Relaxed structures from a DFT study of Ti on Si's site next to interstitial N in SiC (P63mc)

They can include metastable forms and reference structures, such as a clean host or a free molecule. Learned potentials proposed many of the starting structures, and made any amorphous part.

A periodic cell (C200NSi199Ti, charge +1), relaxed in r2SCAN:
401
Lattice="15.3894 0 0 -7.6947 13.3276 0 0 0 20.1543" pbc="T T T"
Si -3.077 5.33 -0.001
Si 4.618 7.997 -0.002
Si 7.695 7.997 -0.002
Si 6.156 10.661 -0.002
C -1.147 13.101 1.223
C 9.359 0.073 1.841
C 0 10.517 1.841
C 0.007 0.003 1.887
C 3.08 0.008 1.888
C 12.341 0.004 1.885
C 7.672 2.625 1.894
C -1.536 2.667 1.888
C 1.54 2.665 1.89
C 4.611 2.659 1.888
C 10.781 2.684 1.889
C -3.077 5.331 1.889
C 0 5.328 1.888
C 3.079 5.323 1.887
C 6.156 5.325 1.889
C 9.233 5.326 1.889
C -4.613 8 1.889
C -1.55 7.98 1.889
C 1.551 7.969 1.885
C 4.62 7.993 1.889
C 7.697 7.995 1.888
C -6.151 10.664 1.889
C -3.054 10.702 1.894
C 3.079 10.661 1.89
C 6.16 10.661 1.889
N 6.025 0.075 2.394
Si -0.001 1.779 2.522
Si 3.065 1.784 2.536
Si 9.259 1.789 2.534
Si 12.318 1.781 2.521
Si -1.539 4.443 2.521
Si 1.536 4.443 2.522
Si 7.695 4.443 2.524
Si 10.779 4.448 2.523
Si 4.61 4.455 2.524
Si -3.08 7.1 2.523
Si -0.001 7.101 2.521
Si 3.085 7.098 2.522
Si 6.159 7.108 2.521
Si 9.233 7.109 2.522
Si -1.537 9.746 2.534
Si 1.556 9.732 2.523
Si -4.617 9.773 2.524
Si 4.622 9.771 2.521
Si 7.696 9.771 2.521
Si -6.17 12.439 2.524
Si 3.122 12.445 2.523
Si 6.169 12.438 2.522
Ti 0.122 12.369 2.568
Si 6.117 1.909 2.652
Si -3.212 12.407 2.652
C -0.001 1.778 4.417
C 3.077 1.778 4.431
C 9.235 1.777 4.431
C 12.312 1.778 4.417
C -1.539 4.443 4.416
C 1.538 4.443 4.417
C 4.613 4.444 4.42
C 7.696 4.441 4.419
C 10.774 4.444 4.418
C -3.078 7.107 4.418
C -0.001 7.107 4.417
C 3.078 7.107 4.417
C 6.157 7.107 4.416
C 9.234 7.108 4.416
C -4.615 9.773 4.419
C -1.539 9.773 4.431
C 1.539 9.771 4.42
C 4.618 9.773 4.416
C 7.696 9.774 4.416
C -6.159 12.442 4.42
C 3.08 12.441 4.42
C 6.157 12.439 4.417
C 6.15 1.804 4.493
C -3.104 12.431 4.493
C -0.003 12.441 4.599
Si 12.314 0.002 5.045
Si 15.384 0.002 5.045
Si -1.54 2.667 5.042
Si 1.531 2.67 5.048
Si 10.777 2.668 5.048
Si -3.077 5.331 5.043
Si -0.002 5.331 5.042
Si 3.073 5.335 5.045
Si 6.156 5.333 5.044
Si 9.237 5.333 5.043
Si -1.539 7.991 5.048
Si 1.538 7.994 5.045
Si 4.617 7.996 5.041
Si 7.695 7.996 5.041
Si 10.773 7.993 5.043
Si 3.08 10.661 5.043
Si 6.156 10.662 5.041
Si 9.232 10.661 5.044
Si 3.054 0.009 5.083
Si 9.242 0.002 5.087
Si 4.597 2.682 5.083
Si 7.711 2.678 5.075
Si -3.08 10.642 5.075
Si 0.002 10.654 5.087
Si -1.533 13.324 5.106
C -0.002 0.002 6.931
C 12.312 0.002 6.932
C -1.54 2.667 6.93
C 1.535 2.668 6.935
C 10.775 2.668 6.935
C -3.078 5.331 6.93
C -0.001 5.331 6.93
C 3.075 5.332 6.931
C 6.155 5.331 6.931
C 9.233 5.331 6.93
C -4.617 7.997 6.93
C -1.54 7.993 6.935
C 1.538 7.995 6.932
C 4.616 7.997 6.928
C 7.694 7.997 6.928
C -6.156 10.663 6.931
C 3.077 10.663 6.931
C 6.155 10.662 6.928
C 3.067 0.005 6.956
C 6.136 0.011 6.978
C 9.246 0.008 6.966
C 4.607 2.672 6.956
C 7.698 2.669 6.951
C -0.001 10.647 6.966
C -3.079 10.657 6.951
Si 1.529 0.893 7.573
Si 4.605 0.895 7.591
Si 7.695 0.89 7.582
Si 10.78 0.894 7.577
Si 13.849 0.89 7.562
Si -0.004 3.556 7.563
Si 3.069 3.561 7.573
Si 6.155 3.559 7.573
Si 9.239 3.558 7.571
Si 12.313 3.556 7.563
Si -1.54 6.218 7.563
Si 1.537 6.22 7.562
Si 4.615 6.221 7.561
Si 7.695 6.221 7.561
Si 10.773 6.219 7.561
Si -3.078 8.879 7.571
Si -0.001 8.876 7.577
Si 3.077 8.885 7.561
Si 6.155 8.886 7.559
Si 9.233 8.884 7.561
Si -4.621 11.549 7.573
Si -1.54 11.55 7.582
Si 1.541 11.55 7.574
Si 4.617 11.552 7.561
Si 7.692 11.551 7.561
C 1.534 0.891 9.463
C 4.609 0.893 9.475
C 7.695 0.891 9.469
C 10.777 0.892 9.466
C 13.85 0.89 9.456
C -0.002 3.555 9.457
C 3.073 3.557 9.463
C 6.154 3.556 9.462
C 9.236 3.556 9.461
C 12.312 3.556 9.457
C -1.54 6.218 9.457
C 1.537 6.219 9.456
C 4.615 6.22 9.454
C 7.695 6.22 9.454
C 10.773 6.22 9.454
C -3.078 8.882 9.461
C -0.001 8.879 9.466
C 3.077 8.885 9.455
C 6.155 8.885 9.454
C 9.233 8.885 9.454
C -1.541 11.55 9.469
C -4.619 11.551 9.462
C 1.54 11.55 9.464
C 4.617 11.552 9.455
C 7.693 11.552 9.454
Si 3.072 0.001 10.085
Si 6.153 0.002 10.084
Si 9.237 0.001 10.082
Si 12.314 0.001 10.081
Si 15.386 0.001 10.08
Si -1.54 2.667 10.079
Si 1.534 2.668 10.083
Si 4.612 2.67 10.085
Si 7.696 2.669 10.082
Si 10.776 2.668 10.083
Si -3.078 5.331 10.079
Si -0.001 5.331 10.079
Si 3.075 5.334 10.08
Si 6.155 5.334 10.078
Si 9.234 5.333 10.078
Si -1.54 7.992 10.083
Si 1.539 7.994 10.081
Si 4.616 7.997 10.077
Si 7.694 7.997 10.077
Si 10.771 7.995 10.078
Si -3.08 10.66 10.082
Si 0.001 10.659 10.082
Si 3.08 10.661 10.078
Si 6.155 10.662 10.077
Si 9.23 10.661 10.078
C 3.074 0 11.97
C 6.155 0.001 11.968
C 9.236 0 11.968
C 12.314 0 11.967
C 15.387 0 11.966
C -1.539 2.666 11.968
C 1.536 2.667 11.969
C 4.615 2.67 11.97
C 7.695 2.669 11.968
C 10.774 2.668 11.968
C -3.078 5.331 11.967
C -0.001 5.331 11.968
C 3.077 5.333 11.966
C 6.155 5.335 11.964
C 9.234 5.333 11.965
C -1.54 7.994 11.968
C 1.54 7.995 11.967
C 4.617 7.997 11.965
C 7.694 7.997 11.965
C 10.771 7.995 11.965
C -3.081 10.66 11.968
C 0.001 10.66 11.968
C 3.081 10.661 11.964
C 6.156 10.662 11.965
C 9.23 10.661 11.964
Si -0.002 1.777 12.597
Si 3.075 1.779 12.593
Si 6.155 1.78 12.59
Si 9.236 1.779 12.591
Si 12.312 1.777 12.596
Si -1.54 4.443 12.597
Si 1.538 4.444 12.597
Si 4.616 4.448 12.592
Si 7.695 4.448 12.59
Si 10.773 4.445 12.596
Si -3.08 7.107 12.596
Si 0 7.107 12.596
Si 3.079 7.109 12.596
Si 6.156 7.11 12.595
Si 9.232 7.109 12.595
Si -4.622 9.771 12.59
Si -1.54 9.771 12.591
Si 1.543 9.771 12.591
Si 4.618 9.773 12.595
Si 7.693 9.773 12.595
Si -6.161 12.437 12.592
Si -3.08 12.439 12.59
Si 0.001 12.439 12.589
Si 3.082 12.437 12.591
Si 6.156 12.438 12.596
C 0 1.776 14.492
C 3.076 1.778 14.486
C 6.156 1.78 14.483
C 9.236 1.779 14.484
C 12.312 1.777 14.491
C -1.539 4.443 14.492
C 1.539 4.443 14.492
C 4.617 4.45 14.484
C 10.772 4.445 14.491
C 7.695 4.451 14.482
C -3.08 7.107 14.491
C 0.001 7.107 14.491
C 3.08 7.108 14.49
C 6.156 7.11 14.491
C 9.233 7.109 14.491
C -4.624 9.769 14.482
C -1.539 9.771 14.484
C 1.546 9.77 14.482
C 4.619 9.772 14.49
C 7.693 9.772 14.491
C -6.162 12.435 14.484
C -3.081 12.438 14.483
C 0.002 12.438 14.483
C 3.085 12.435 14.482
C 6.157 12.437 14.49
Si 6.155 0.001 15.088
Si 15.388 -0.001 15.111
Si -1.539 2.666 15.113
Si 1.538 2.666 15.111
Si 4.615 2.675 15.092
Si 7.697 2.677 15.088
Si 10.774 2.668 15.108
Si -3.078 5.331 15.113
Si 0 5.331 15.113
Si 3.078 5.333 15.111
Si 6.156 5.336 15.108
Si 9.234 5.333 15.111
Si -1.54 7.994 15.108
Si 1.542 7.994 15.108
Si 4.618 7.997 15.113
Si 7.694 7.997 15.113
Si 10.771 7.995 15.111
Si -3.087 10.655 15.088
Si 0.008 10.655 15.089
Si 3.082 10.66 15.108
Si 6.156 10.661 15.113
Si 9.23 10.66 15.108
Si -4.626 13.325 15.092
Si 1.549 13.324 15.089
Si 4.621 13.326 15.108
C 6.155 0.001 16.992
C -1.538 2.666 17.003
C 1.539 2.665 17.003
C 4.615 2.681 16.977
C 7.697 2.685 16.971
C 10.774 2.669 16.998
C -3.078 5.331 17.004
C 0 5.33 17.003
C 3.079 5.332 17.002
C 6.156 5.334 17
C 9.234 5.333 17.003
C -1.541 7.994 16.998
C 1.544 7.992 16.997
C 4.618 7.996 17.004
C 7.695 7.997 17.004
C 10.771 7.995 17.003
C 0.014 10.649 16.973
C -3.093 10.65 16.971
C 3.081 10.66 16.999
C 6.157 10.661 17.004
C 9.231 10.66 17
C -7.695 13.326 17.002
C -4.631 13.322 16.977
C 1.557 13.322 16.973
C 4.623 13.325 16.997
Si 7.732 0.913 17.544
Si -1.541 11.506 17.544
Si 1.534 0.889 17.627
Si 4.579 0.91 17.561
Si 10.787 0.892 17.618
Si 13.853 0.889 17.63
Si 0 3.554 17.633
Si 3.075 3.558 17.627
Si 6.156 3.558 17.616
Si 9.237 3.559 17.627
Si 12.313 3.555 17.632
Si -1.539 6.218 17.632
Si 1.54 6.217 17.63
Si 4.617 6.221 17.632
Si 7.696 6.221 17.632
Si 10.773 6.219 17.633
Si -3.08 8.88 17.627
Si 0.004 8.871 17.618
Si 3.079 8.884 17.631
Si 6.156 8.885 17.634
Si 9.233 8.884 17.632
Si -4.621 11.548 17.616
Si 1.543 11.548 17.617
Si 4.619 11.55 17.631
Si 7.694 11.55 17.632
C 4.58 0.91 19.449
C 7.751 0.926 19.421
C -1.543 11.483 19.421
C 1.544 0.886 19.529
C 10.79 0.892 19.506
C 13.858 0.889 19.527
C 0.003 3.552 19.53
C 3.083 3.551 19.529
C 6.156 3.553 19.52
C 9.232 3.553 19.532
C 12.314 3.555 19.529
C -1.539 6.218 19.529
C 1.542 6.213 19.527
C 4.618 6.219 19.53
C 7.695 6.219 19.53
C 10.773 6.219 19.531
C -3.078 8.887 19.532
C 0.005 8.868 19.506
C 3.079 8.884 19.529
C 6.157 8.885 19.531
C 9.235 8.885 19.53
C -4.616 11.551 19.52
C 1.537 11.552 19.519
C 4.618 11.55 19.529
C 7.696 11.55 19.53
Si 6.154 0.001 19.693
Si 9.253 0.006 20.125
Si 12.321 0.001 20.147
Si 4.623 2.667 20.135
Si 7.69 2.667 20.135
Si 10.777 2.665 20.15
Si 6.156 5.334 20.15
Si -1.536 7.993 20.15
Si 1.542 7.988 20.147
Si 0.004 10.642 20.125
Si -3.081 10.666 20.135
Si 9.232 10.66 20.15
Si -4.615 13.322 20.135
Si 0.002 -0.001 20.15
Si -1.537 2.665 20.152
Si 1.541 2.664 20.152
Si 0.001 5.329 20.152
Si 3.08 5.33 20.15
Si 9.235 5.332 20.152
Si -4.617 7.996 20.152
Si 3.079 10.662 20.151

A periodic cell (C200NSi199Ti, net moment 1 μB), relaxed in r2SCAN:
401
Lattice="15.3894 0 0 -7.6947 13.3276 0 0 0 20.1543" pbc="T T T"
Si 7.695 2.666 -0.002
Si 10.771 2.666 -0.002
Si 3.076 5.33 0
Si 9.233 5.331 -0.002
Si 12.31 5.331 -0.002
Si 1.536 7.995 0
Si 4.614 7.995 -0.002
Si -0.003 10.662 0
Si 3.075 10.661 -0.002
Si -4.62 13.326 0.022
C 6.168 0.004 1.876
C 9.235 0.002 1.884
C 12.304 0.001 1.881
C 15.369 0.003 1.867
C 1.525 2.673 1.873
C 4.626 2.674 1.876
C 7.696 2.666 1.888
C 10.771 2.666 1.887
C 13.846 2.665 1.886
C -0.005 5.331 1.886
C 3.075 5.329 1.889
C 6.158 5.332 1.884
C 9.233 5.33 1.887
C 12.31 5.33 1.888
C -1.541 7.993 1.886
C 1.535 7.995 1.889
C 4.613 7.994 1.886
C 7.691 7.99 1.881
C 10.77 7.994 1.886
C -3.079 10.647 1.873
C 9.225 10.643 1.867
C -0.003 10.661 1.889
C 3.073 10.66 1.886
C 6.149 10.659 1.885
C -4.621 13.325 1.946
Si -0.005 1.773 2.514
Si 3.074 1.824 2.504
Si 6.157 1.778 2.517
Si 9.235 1.777 2.518
Si 12.309 1.776 2.517
Si -1.542 4.441 2.518
Si 1.531 4.445 2.52
Si 4.621 4.45 2.519
Si 7.695 4.444 2.518
Si 10.772 4.442 2.518
Si -3.081 7.107 2.518
Si -0.004 7.106 2.518
Si 3.074 7.106 2.519
Si 6.153 7.107 2.515
Si 9.231 7.107 2.517
Si -4.623 9.772 2.514
Si -1.541 9.766 2.52
Si 1.535 9.772 2.519
Si 4.611 9.77 2.516
Si 7.685 9.763 2.515
Si -6.209 12.409 2.506
Si -3.039 12.413 2.504
Si 0.008 12.44 2.519
Si 3.075 12.438 2.515
Si 6.142 12.437 2.515
C -6.328 12.34 4.341
C -0.004 1.768 4.414
C 6.162 1.781 4.419
C 9.24 1.779 4.416
C 12.308 1.775 4.414
C 3.08 1.962 4.355
C -1.542 4.441 4.415
C 7.699 4.447 4.416
C 10.773 4.443 4.415
C 1.521 4.463 4.418
C 4.636 4.474 4.413
C -3.081 7.106 4.415
C -0.004 7.106 4.414
C 3.072 7.107 4.414
C 6.15 7.109 4.409
C 9.23 7.107 4.414
C -1.53 9.748 4.418
C 7.666 9.738 4.407
C -4.627 9.775 4.414
C 1.535 9.769 4.414
C 4.603 9.766 4.411
C -2.917 12.349 4.355
C 0.036 12.44 4.413
C 3.075 12.434 4.409
C 6.11 12.432 4.407
Ti 3.09 0.007 4.851
Si 9.252 0.001 5.036
Si 1.527 2.686 5.033
Si 4.637 2.706 5.038
Si 7.705 2.672 5.04
Si 10.777 2.668 5.038
Si 13.849 2.661 5.036
Si -3.079 5.331 5.037
Si -0.008 5.337 5.038
Si 3.077 5.332 5.035
Si 6.165 5.347 5.036
Si 9.238 5.334 5.038
Si -1.538 7.987 5.038
Si 1.534 7.994 5.036
Si 4.61 7.993 5.034
Si 7.682 7.984 5.035
Si 10.768 7.998 5.036
Si -3.067 10.642 5.033
Si 9.189 10.641 5.027
Si 0 10.661 5.035
Si 3.071 10.659 5.034
Si 6.139 10.653 5.028
Si -1.494 13.325 5.038
Si 4.599 13.324 5.035
Si 7.654 13.3 5.027
N 3.794 0.414 6.602
C -5.043 13.082 6.848
C 6.3 0.014 6.939
C 9.279 0.001 6.927
C 1.549 2.641 6.931
C -1.538 2.663 6.929
C 7.727 2.684 6.935
C 10.786 2.67 6.93
C 4.701 2.784 6.939
C -3.073 5.334 6.928
C 0 5.329 6.929
C 3.077 5.325 6.929
C 9.244 5.341 6.93
C 6.179 5.371 6.927
C -4.619 7.999 6.929
C -1.542 7.998 6.929
C 1.534 7.994 6.927
C 4.606 7.991 6.925
C 7.68 7.982 6.926
C 6.127 10.646 6.922
C 9.161 10.588 6.926
C -3.094 10.684 6.931
C -0.006 10.665 6.929
C 3.068 10.656 6.925
C 4.596 13.323 6.926
C 7.593 13.302 6.926
Si 1.377 0.876 7.58
Si 7.79 0.904 7.569
Si 10.787 0.892 7.563
Si 13.803 0.884 7.561
Si 4.94 1.075 7.618
Si 0.003 3.552 7.559
Si 3.095 3.55 7.568
Si 6.216 3.629 7.569
Si 9.258 3.568 7.561
Si 12.319 3.56 7.559
Si -1.538 6.221 7.561
Si 1.539 6.217 7.557
Si 4.618 6.22 7.558
Si 7.705 6.231 7.563
Si 10.781 6.224 7.559
Si 9.205 8.847 7.561
Si -3.079 8.889 7.559
Si -0.002 8.887 7.557
Si 3.072 8.882 7.556
Si 6.144 8.875 7.556
Si -4.709 11.417 7.58
Si 4.601 11.546 7.556
Si 7.653 11.527 7.559
Si -1.534 11.568 7.568
Si 1.54 11.552 7.558
C 4.647 0.906 9.449
C 1.518 0.892 9.458
C 7.716 0.898 9.464
C 10.778 0.893 9.459
C 13.842 0.889 9.458
C 0.001 3.555 9.455
C 3.082 3.551 9.461
C 6.175 3.568 9.464
C 9.246 3.562 9.458
C 12.317 3.558 9.456
C -1.536 6.221 9.456
C 1.54 6.219 9.454
C 4.619 6.218 9.456
C 7.701 6.223 9.459
C 10.778 6.223 9.456
C -3.077 8.886 9.455
C 0 8.887 9.454
C 3.076 8.885 9.453
C 6.153 8.882 9.454
C 9.229 8.878 9.458
C -4.624 11.532 9.458
C 7.686 11.546 9.457
C -1.54 11.556 9.461
C 1.539 11.554 9.456
C 4.612 11.55 9.454
Si 3.078 0 10.036
Si 6.179 0.001 10.09
Si 9.246 0.002 10.086
Si -1.539 2.666 10.079
Si 1.537 2.669 10.082
Si 4.629 2.686 10.09
Si 7.711 2.675 10.087
Si 10.78 2.669 10.081
Si -3.074 5.333 10.079
Si 0.001 5.332 10.078
Si 3.079 5.333 10.079
Si 6.163 5.341 10.086
Si 9.24 5.336 10.081
Si -4.617 7.997 10.079
Si -1.537 7.998 10.078
Si 1.539 7.997 10.077
Si 4.615 7.996 10.078
Si 7.692 7.996 10.083
Si -3.076 10.659 10.082
Si 0.002 10.663 10.079
Si 3.076 10.661 10.078
Si 6.148 10.658 10.079
Si 9.221 10.653 10.086
Si 4.615 13.326 10.083
Si 7.681 13.322 10.086
C 3.084 0.004 11.939
C 6.163 0.004 11.971
C 9.238 0 11.973
C 12.312 -0.001 11.971
C 15.387 -0.001 11.97
C -1.537 2.666 11.968
C 1.54 2.666 11.968
C 4.623 2.671 11.971
C 7.701 2.67 11.973
C 10.776 2.667 11.969
C -3.076 5.333 11.968
C 0.001 5.331 11.967
C 3.079 5.332 11.968
C 6.158 5.336 11.973
C 9.237 5.334 11.969
C -4.616 7.998 11.968
C -1.538 7.998 11.967
C 1.539 7.997 11.966
C 4.616 7.997 11.967
C 7.694 7.998 11.971
C -3.077 10.663 11.968
C 0.001 10.663 11.968
C 3.077 10.662 11.967
C 6.153 10.661 11.969
C 9.231 10.661 11.97
Si 0.001 1.777 12.598
Si 3.081 1.777 12.591
Si 6.162 1.781 12.602
Si 9.239 1.778 12.601
Si 12.314 1.777 12.599
Si -1.538 4.444 12.598
Si 1.54 4.444 12.599
Si 4.619 4.448 12.602
Si 7.698 4.447 12.601
Si 10.775 4.444 12.599
Si -3.077 7.109 12.598
Si 0 7.109 12.597
Si 3.077 7.109 12.598
Si 6.155 7.111 12.601
Si 9.234 7.11 12.599
Si -4.616 9.775 12.598
Si -1.538 9.774 12.599
Si 1.539 9.773 12.598
Si 4.615 9.773 12.599
Si 7.692 9.774 12.601
Si -6.152 12.442 12.589
Si -3.076 12.442 12.591
Si 0.005 12.439 12.602
Si 3.08 12.437 12.601
Si 6.155 12.437 12.601
C 0 1.777 14.492
C 3.079 1.776 14.488
C 6.158 1.779 14.494
C 9.236 1.777 14.495
C 12.312 1.777 14.493
C -1.538 4.443 14.492
C 1.539 4.442 14.493
C 4.617 4.443 14.495
C 7.696 4.445 14.495
C 10.773 4.443 14.493
C -3.077 7.109 14.492
C 0 7.108 14.492
C 3.077 7.108 14.493
C 6.155 7.11 14.495
C 9.234 7.109 14.493
C -4.617 9.774 14.492
C -1.539 9.775 14.493
C 1.538 9.773 14.493
C 4.616 9.773 14.493
C 7.694 9.775 14.494
C -6.152 12.441 14.486
C -3.078 12.441 14.488
C 0.001 12.439 14.495
C 3.078 12.438 14.494
C 6.156 12.439 14.494
Si 0.002 0 15.114
Si 3.079 0.001 15.114
Si 6.156 0.001 15.116
Si 9.235 0 15.117
Si 12.312 0 15.116
Si -1.539 2.666 15.114
Si 1.54 2.665 15.115
Si 4.617 2.665 15.116
Si 7.697 2.667 15.117
Si 10.774 2.666 15.116
Si -3.077 5.332 15.115
Si 0 5.332 15.115
Si 3.077 5.332 15.117
Si 6.156 5.333 15.117
Si 9.235 5.332 15.116
Si -4.617 7.997 15.114
Si -1.539 7.997 15.115
Si 1.538 7.997 15.116
Si 4.615 7.997 15.117
Si 7.694 7.997 15.116
Si -6.155 10.664 15.114
Si -3.079 10.664 15.115
Si 0 10.662 15.117
Si 3.077 10.661 15.117
Si 6.154 10.662 15.117
C 0.001 0 17.003
C 3.077 0 17.003
C 6.154 0.001 17.005
C 9.233 0 17.004
C 12.31 -0.001 17.003
C -1.54 2.666 17.001
C 1.539 2.664 17.004
C 4.616 2.664 17.005
C 7.695 2.666 17.003
C 10.773 2.666 17.004
C -3.078 5.331 17.003
C -0.001 5.331 17.003
C 3.077 5.331 17.004
C 6.155 5.331 17.004
C 9.234 5.331 17.004
C -4.617 7.996 17.001
C -1.539 7.996 17.003
C 1.538 7.996 17.005
C 4.615 7.996 17.005
C 7.693 7.996 17.003
C -6.156 10.663 17.003
C -3.08 10.663 17.004
C -0.001 10.662 17.004
C 3.076 10.661 17.005
C 6.154 10.661 17.004
Si 1.54 0.887 17.637
Si 4.614 0.887 17.639
Si 7.695 0.89 17.633
Si 10.772 0.889 17.634
Si 13.848 0.889 17.63
Si -0.002 3.554 17.631
Si 3.077 3.554 17.634
Si 6.156 3.554 17.633
Si 9.234 3.554 17.635
Si 12.311 3.554 17.634
Si -1.54 6.219 17.634
Si 1.538 6.219 17.635
Si 4.616 6.219 17.635
Si 7.695 6.219 17.634
Si 10.772 6.219 17.634
Si -3.079 8.884 17.631
Si -0.001 8.885 17.635
Si 3.076 8.884 17.636
Si 6.154 8.884 17.634
Si 9.233 8.883 17.63
Si 7.692 11.55 17.633
Si -4.618 11.553 17.637
Si -1.539 11.55 17.634
Si 1.538 11.55 17.635
Si 4.615 11.55 17.634
C 1.539 0.886 19.536
C 4.612 0.886 19.538
C 7.696 0.89 19.525
C 10.77 0.89 19.527
C 13.845 0.89 19.521
C -0.005 3.555 19.524
C 3.076 3.554 19.528
C 6.158 3.554 19.525
C 9.233 3.554 19.529
C 12.31 3.554 19.529
C -1.541 6.219 19.528
C 1.537 6.219 19.53
C 4.615 6.218 19.53
C 7.694 6.218 19.527
C 10.772 6.218 19.529
C -3.08 8.881 19.524
C -0.002 8.884 19.53
C 3.075 8.884 19.53
C 6.153 8.883 19.528
C 9.232 8.88 19.521
C -1.54 11.55 19.528
C 7.691 11.549 19.525
C -4.619 11.552 19.536
C 1.536 11.551 19.53
C 4.614 11.55 19.528
Si 6.16 0.001 20.148
Si 12.308 0.001 20.149
Si 15.38 0.001 20.144
Si 1.532 2.668 20.146
Si 4.62 2.669 20.148
Si 7.693 7.994 20.149
Si -3.079 10.655 20.146
Si 9.229 10.654 20.144
Si 9.233 0.001 20.151
Si 13.847 2.665 20.151
Si -0.003 5.33 20.152
Si 6.156 5.331 20.151
Si -1.541 7.995 20.152
Si 10.77 7.995 20.151
Si 6.152 10.661 20.151
